Simulation summary

With r²SCAN on r²SCAN+rVV10 geometries, we obtain for a surface Al atom (bonded to 9 Al, and to Cl of the adsorbate; 0.2 Å above the adsorbate-free surface's top heavy atom) beside the adsorbed product of the step AlCl3 → AlCl2* + Cl* on Al(111) (clean surface) (coverage 0.91 per nm²) (remark: the product may have lower forms) a Bader charge of Al (ground state) of 0.44 e and a Bader charge of Al (with the core hole, counting its charge) of -0.79 e.
With r²SCAN on r²SCAN+rVV10 geometries, we obtain for a surface Al atom (bonded to 3 O, and to Cl of the adsorbate; 0.4 Å above the adsorbate-free surface's top heavy atom; Al-O 1.69 to 1.84 Å, Al-adsorbate Cl 2.28 Å; one of 2 alike) beside the adsorbed product of the step SiCl3* → SiCl2* + Cl* (earlier: Si2Cl6 dissociates at its bond to SiCl3; SiCl3 = trichlorosilyl) on bare α-Al2O3(0001) (coverage 0.73 per nm²) (remark: the product may have lower forms) a Bader charge of Al (ground state) of 2.46 e, a Bader charge of Al (with the core hole, counting its charge) of 2.86 e and a range of the initial-state Al 2p3/2 shifts over the like atoms (highest less lowest) of 0.35 eV.
Calculations on an added Al atom (bonded to 1 O at 1.79 Å and 4 N at 2.09 to 2.15 Å; 0.3 Å outside the electrode's outer plane) at Al on Ti's site (0.3 Å outside the electrode's outer plane) in a stack of amorphous Ta2O5 film with TiN(001) top and bottom electrodes and 5.2 × 10¹⁴ cm⁻² of extra oxygen with DFT-r2SCAN (remark: one small model of the interface) yield a Bader charge of Al (ground state) of 2.54 e.
With r²SCAN on r²SCAN+rVV10 geometries, we obtain for an Al atom (in AlBr; bonded to Br, and to 3 O of the surface) of the adsorbed product of the step O-H* + O-AlBr2* → (O)2AlBr* + HBr (earlier: AlBr3 monomer binds at O-H and loses Br as HBr) on a-SiO2 functionalized with OH at 4.1 groups/nm² (coverage 0.69 per nm²) (remark: one small patch, and a learned potential made the glass; the surface is metastable, as it has a lower form; the product may have lower forms) a Bader charge of Al (ground state) of 2.45 e, a Bader charge of Al (with the core hole, counting its charge) of 2.75 e and an adsorbate's gain of Bader electrons with the core hole (which overstates the charge transfer) of 0.39.
With DFT-r2SCAN, we obtain for N on O's site next to a vacancy of O in rhombohedral LaAlO3 (space group R-3c) (charge -1) a Bader charge of Al (one atom 1.4 Å from the defect's centre) of 2.17 e, a Bader charge of La (one atom 2.2 Å from the defect's centre) of 1.97 e, a Bader charge of La (one atom 2.3 Å from the defect's centre) of 2.01 e, a Bader charge of O (mean over 2 atoms 2.4 Å from the defect's centre) of -1.58 e, a Bader charge of O (one atom 2.9 Å from the defect's centre) of -1.56 e and a Bader charge of Al (one atom 2.9 Å from the defect's centre) of 2.50 e.
With r²SCAN on r²SCAN+rVV10 geometries, we obtain for a surface Al atom (bonded to 3 N and F; 1.8 Å below the adsorbate-free surface's top heavy atom) beside intact adsorbed pyridine on AlN(0001) with 3/4 ML of F (1 ML = one per top-layer Al atom) (coverage 1.00 per nm²) (remark: the slab has an unscreened polarization field; a bond of the surface opens) a Bader charge of Al (ground state) of 2.43 e and a Bader charge of Al (with the core hole, counting its charge) of 2.69 e.